Simulation summary

compound, symmetry, functional, result
BaSbO₃, #148, r2SCAN, electron effective mass in the ab plane 0.29 mₑ; m_e*[001] 0.32 mₑ
CaY2GaN, P4/mmm, r2SCAN, absolute value of eQV_zz/h at the nitrogen nucleus 0.082 MHz; highest nuclear quadrupole resonance frequency of nitrogen 0.061 MHz
Y₅Sn, #65, r2SCAN, "ω_p 2.31 eV; rms band velocity at the Fermi level 2.58 ×10⁵ m/s; ρ_0 × λ 25.4 ×10⁻¹⁶ Ω m²; ω_p,min 1.78 eV; maximum Drude plasma frequency 2.79 eV; ρλ product along the best axis 17.7 ×10⁻¹⁶ Ω m²"
yttrium sesquiselenide, #70, r2SCAN + SOC, energy separation between the VBM and the split-off band 0.42 eV; spin-splitting energy ΔE (VB) 0.00 meV; α (VB spin splitting) 0.00 eV Å; conduction-band spin splitting 0.00 meV; spin-splitting strength α in the conduction band 0.00 eV Å
RbSrAs, #129, r2SCAN+rVV10, energy separation between the two highest valence bands 0.00 eV
CuMnTeS, R3m, r2SCAN, absolute value of eQV_zz/h at the manganese nucleus 22.6 MHz; highest nuclear quadrupole resonance frequency of manganese 6.79 MHz; principal component of the electric field gradient at the tellurium site -20.2 ×10²¹ V/m²; Te quadrupolar asymmetry parameter η_Q 0.24; principal component of the electric field gradient at the sulfur site 1.24 ×10²¹ V/m²; S quadrupolar asymmetry parameter η_Q 0.26
Zr₂Fe₃Al, #166, r2SCAN, V/N 15.3 A^3/atom
Ba2SrRuO6, I4/m, r2SCAN, volume scaling exponent of the magnetic moment 0.05; bulk modulus 111 GPa